Computed values

According to r²SCAN+rVV10, the band of the Hf-N stretch of N bonded to two C and Hf (mixed with the skeletal bend at N bonded to two C and Hf; one mode per cell) at the reacting site after the step O-H* + O-Hf(C5H5)(NMe2)2* → (O)2Hf(C5H5)(NMe2)* + HNMe2 (earlier: HfCp(NMe2)3 binds at O-H and loses NMe2 as HNMe2) on OH-terminated amorphous SiO2 (4.1 OH nm⁻²) (slab model with a cell area of 1.5 nm²) (remark: not checked against measurements; one small patch, and a learned potential made the glass; the product may have lower forms; less sure, as it couples to atoms that were held) has a surface-normal component of the infrared intensity per cell of 1.6 km/mol.
According to r²SCAN+rVV10, the band of the bend of SiH bonded to Ge and two Si (2 modes per cell) at the reacting site before the step SiH2Cl2(g) → SiH2Cl* + Cl* (at two bonded surface atoms (bare Ge and bare Ge)) on otherwise H-covered Si(110) (1.3 nm² cell) (remark: not checked against measurements; this method's intensities are noisy on Si and Ge, and weak ones by twofold or more) has a surface-normal component of the infrared intensity per cell of 1.8 km/mol.
At the r²SCAN+rVV10 level, the band of the wag of NH2 bonded to Hf and Si (mixed with the Si-N stretch of NH2 bonded to Hf and Si; the lower in wavenumber of 2 such; one mode per cell) at the reacting site after the step N-H* + Hf(OMe)4 → N-Hf(OMe)3* + MeOH on (0001) face of beta-Si3N4 carrying 6.0 NH2 sites and 6.0 NH sites per nm² (slab model with a cell area of 1.5 nm²) (remark: not checked against measurements; the product may have lower forms) shows a surface-normal component of the infrared intensity per cell of 8.3 km/mol.